At the r2SCAN+rVV10 level, the reaction SiH3* + H* → SiH4(g) (recombinative desorption) at two neighbouring top atoms (Al-SiH3 and Al-H) on H-precovered AlN(0001), reaction site excepted (H on three top atoms in four, 1.00 nm² cell) (remark: not checked against measurements) shows an E_rxn to fully separated products of 3.03 eV.
According to r2SCAN+rVV10, the reaction Sn-O + H2 → Sn-H + H-O of one molecule with one Sn-O bond in amorphous-phase ZnSnO3 (at one 1.96 Å bond picked for a low product, with the attacked Sn bonded to 5 O, and the leaving O to 1 Sn and 2 Zn at angles of 110° and 112° to the bond) (remark: this method missed its lab check on reaction energies; a learned potential made the glass; other bonds change too; the search is unsure in glasses with a metal; reducing the cations instead may be far more favourable; the attacked bond doesn't fully break) has a ΔE_rxn (vs. free molecule + empty glass, negative = favourable) of 0.04 eV.
According to optB88-vdW//rev-vdW-DF2, the reaction CH3CH2CH2* → CH3CH2CH* + H* on Ir(100) (remark: not checked against measurements) has a reaction energy E_rxn, non-interacting separate adsorbates of -0.44 eV.
According to rev-vdW-DF2 on r2SCAN+rVV10 geometries, the reaction Si-O + H2S → Si-SH + H-O of one molecule with one Si-O bond in amorphous organosilicate dielectric (SiCOH) with a CH2 bridge fraction of 0.25 (model composition Si32C16O48H32) (at one 1.63 Å bond picked for a low transition state, with the attacked Si bonded to 3 O and 1 C, and the leaving O to 2 Si at an angle of 138° to the bond) (remark: the same calculation in r2SCAN+rVV10 missed its lab check on reaction energies; the glass is a bond-switching model) has a ΔE_rxn (vs. free molecule + empty glass, negative = favourable) of 1.06 eV.